First-principles data

Within r2SCANh, monoclinic Cu2HgIn2S5 in Cm, No. 8 is found to have a formation energy from the elements of -0.59 eV atom⁻¹.
Within r2SCAN, monoclinic NaSrCu2ScTiS6 in P2_1, No. 4 is found to have a formation energy from the elements of -1.54 eV atom⁻¹.
Within r2SCAN, tetragonal HfGeO4 in I4_1/amd, No. 141 is found to have a formation energy from the elements of -2.81 eV atom⁻¹.
Hf3SbN3 in C2/m was studied in r2SCAN, where its formation energy from the elements equals -1.55 eV atom⁻¹.
Within r2SCAN, rhombohedral perovskite HgTiO3 in R-3c, No. 167 is found to have a formation energy from the elements of -2.08 eV atom⁻¹.
Within r2SCAN, ZrMnAl in Cmcm is found to have a formation energy from the elements of -0.45 eV atom⁻¹.
Within r2SCAN, tetragonal Hf4GaGe in I422, No. 97 is found to have a formation energy from the elements of -0.61 eV atom⁻¹.
monoclinic SrAl2As2 in P2_1/c, No. 14 was studied in r2SCAN, where its formation energy from the elements equals -0.82 eV atom⁻¹.
monoclinic Sc11Te16 in P2/m, No. 10 was studied in r2SCAN+rVV10, where its formation energy from the elements equals -1.44 eV atom⁻¹.
trigonal In8Bi in P-31m, No. 162 was studied in r2SCAN+rVV10, where its formation energy from the elements equals 0.03 eV atom⁻¹.
Within r2SCAN, Ti2BeGe3Te in P4/nmm is found to have a formation energy from the elements of -0.44 eV atom⁻¹.
rhombohedral Ti2AgC in R-3m, No. 166 was studied in r2SCAN, where its formation energy from the elements equals -0.53 eV atom⁻¹.
Within r2SCAN, cubic MgIrSn in F-43m, No. 216 is found to have a formation energy from the elements of -0.40 eV atom⁻¹.
Within r2SCAN+U, Ni9O10 in P-1 is found to have a formation energy from the elements of -1.14 eV atom⁻¹.
Within r2SCAN, rhombohedral Cd3(BO3)N in R3m, No. 160 is found to have a formation energy from the elements of -1.17 eV atom⁻¹.
Within r2SCAN, hexagonal NaTaS2 in P6_3/mmc, No. 194 is found to have a formation energy from the elements of -1.17 eV atom⁻¹.